Calculated properties

With DFT-r2SCAN, we obtain for Nb substituting for Mo in CsMo2O8V in P-3 (1 out of 6) a unit-cell parameter a of 5.706 Å, a unit-cell parameter c of 8.035 Å, an average distance from the dopant site to its 4 nearest neighbors of 1.848 Å and a relative change in volume per atom of 0.467 %.